At the transition-state theory on HSE06-D3(BJ)//r2SCAN+rVV10 level, the reaction [CH3S]* + HfCl4 → Cl* + [CH3S]HfCl3 at a full inhibitor layer of methanethiol (bound by MeSH + OH* → CH3S* + H2O; 3.3 per nm²), less one molecule per cell, on amorphous HfO₂ with 6.7 OH per 100 Å² of surface (1.19 nm² slab cell, gas phase at 10 Pa) (remark: not checked against measurements; from a constrained structure, not a true saddle; one patch of a glass that a learned potential made; the true top may be higher; with estimated vibrations) shows a common logarithm of the forward reaction rate coefficient (per second, from the adsorbed state) at 250 °C of 5.5 and a log10 of the reaction probability per impingement at T = 250 °C of -0.2. At the transition-state theory on rev-vdW-DF2//r2SCAN+rVV10 level, the reaction [C5H4N]* + MoO2Cl2 → Cl* + [C5H4N]MoO2Cl* at a full inhibitor layer of pyridine (bound by pyridine → C5H4N* + ½ H2; 4.5 per nm²) on bare TiN(100) (1.78 nm² cell, gas at 10 Pa) (remark: not checked against measurements; from a constrained structure, not a true saddle; the adsorbed precursor is ionized, so this holds only at about one per cell; the top may be a constrained point on the way into the layer; with estimated vibrations) shows a common logarithm of the forward reaction rate coefficient (per second, from the adsorbed state) at 400 °C of -6.3.